Simulation summary

Task: estimate the r2SCAN+rVV10 result for the band of the Mo-S stretch of SH bonded to Mo (mixed with the Mo-Cl stretch of Cl bonded to Mo; one mode per cell) at the reacting site after the step O-MoCl4* + H2S → O-MoCl3(SH)* + HCl (earlier: MoCl5 binds at O-H and loses Cl as HCl) on α-cristobalite SiO2(101) with 4.9 single silanols per nm² (1.6 nm² cell) (remark: not checked against measurements; the product may have lower forms).
Answer: infrared intensity per cell for polarization perpendicular to the surface 0.4 km/mol